Simulation summary

pristine am-InGaZnO4 surface, surface O atom (bonded to Ga, and to Si of the adsorbate; 0.2 Å above the adsorbate-free surface's top heavy atom) beside reacted SiH4 (split into SiH3 (on O) and H (on Ga)), surface concentration Γ = 0.86 nm⁻²
functional: r2SCAN on r2SCAN+rVV10 geometries
remark: one small patch, and a learned potential made the glass; other products may be lower
ground-state QTAIM charge of O: -1.46 e
Bader charge on O in the core-hole state, including the charge of the hole: -0.83 e

α-alumina (R-3c), complex of an oxygen self-interstitial and an oxygen self-interstitial (O_{i}–O_{i}), charge state -2
functional: DFT (r2SCAN)
average partial charge from Bader analysis of 2 oxygen atoms 1.3 Å away from the defect center: -1.65 e
net atomic charge from Bader analysis for one O atom 1.5 Å from the center of the defect: -0.92 e
net atomic charge from Bader analysis for one Al atom 1.5 Å from the center of the defect: 2.51 e
average partial charge from Bader analysis of 2 aluminum atoms 1.9 Å away from the defect center: 2.50 e
net atomic charge from Bader analysis for one Al atom 2.0 Å from the center of the defect: 2.50 e
net atomic charge from Bader analysis for one O atom 2.6 Å from the center of the defect: -1.66 e

OH-terminated α-cristobalite SiO2(101) bearing 4.9 single Si–OH groups per square nanometer, O atom (in C6H19BHfN3O2; bonded to B and Hf; accepting an H bond from O) of the adsorbed product of the step B-O-H* + Hf(NMe2)4 → B-O-Hf(NMe2)3* + HNMe2 (earlier: BCl3 binds at O-H and loses Cl as HCl, then H2O replaces the grafted group's Cl with OH, releasing HCl (twice)), surface concentration Γ = 0.61 nm⁻²
functional: r2SCAN on r2SCAN+rVV10 geometries
remark: the product may have lower forms
ground-state QTAIM charge of O: -1.51 e
Bader charge on O in the core-hole state, including the charge of the hole: -0.87 e
gain in QTAIM electron population of the adsorbate due to the core hole (exaggerates the charge transfer): 0.14

monoclinic HfO2 (P21/c), Sn on Hf's site next to interstitial N, charge -1, on the O site with 3 Hf at 2.04 to 2.14 Å, atom: O with 2 Hf at 2.01 to 2.06 Å and 1 Sn at 2.19 Å, 2.2 Å from the defect
functional: DFT (r2SCAN)
O Bader charge q (ground state): -1.30 e
change in O Bader charge relative to the perfect crystal: -0.01 e